Q: What does PBEsol on HSE06 geometries give for a pair made of carbon on a lattice site and nitrogen in an interstitial position in diamond cubic silicon [Fd-3m, no. 227] (charge 0, spin 1/2, about C1 symmetry, nucleus: Si with 4 Si at 2.36 to 2.44 Å, 5.74 Å from the atom with the most spin) (remark: the isotropic part lacks core polarization)?
A: The Fermi-contact hyperfine coupling a for silicon-29 is -59.3 MHz and the ²⁹Si anisotropic hyperfine parameter b (with A∥ = a + 2b) is -4.40 MHz.

Q: What does DD-PBE0 on HSE06 geometries give for a pair made of nitrogen in an interstitial position and oxygen in an interstitial position in 4H-silicon carbide [P63mc, no. 186] (4H polytype, charge +2, spin 1/2, about Cs symmetry, nucleus: Si with 4 C at 1.86 to 1.97 Å, 2.81 Å from the atom with the most spin, mean of 2 alike) (remark: the isotropic part lacks core polarization)?
A: The Fermi-contact hyperfine coupling a for silicon-29 is -41.3 MHz and the ²⁹Si anisotropic hyperfine parameter b (with A∥ = a + 2b) is -8.87 MHz.

Task: estimate the r2SCAN on HSE06 geometries result for a pair made of boron on the silicon site and a silicon monovacancy in zincblende SiGe (an ordered alloy, charge -1, spin 1, about Cs symmetry, nucleus: Si with 4 Ge at 2.40 to 2.41 Å, 9.67 Å from the atom with the most spin, mean of 2 alike) (remark: the isotropic part lacks core polarization).
Answer: Fermi-contact hyperfine coupling a for silicon-29 -6.83 MHz and ²⁹Si anisotropic hyperfine parameter b (with A∥ = a + 2b) -1.21 MHz

Task: estimate the PBEsol on HSE06 geometries result for a pair made of germanium on the silicon site and fluorine in an interstitial position in low quartz (silicon dioxide) (charge 0, spin 1/2, about C1 symmetry, nucleus: Si with 4 O at 1.60 to 1.63 Å, 2.93 Å from the atom with the most spin) (remark: HSE06, which gave the structure, may spread the hole too far; the isotropic part lacks core polarization).
Answer: Fermi-contact hyperfine coupling a for silicon-29 1.09 MHz and ²⁹Si anisotropic hyperfine parameter b (with A∥ = a + 2b) -0.68 MHz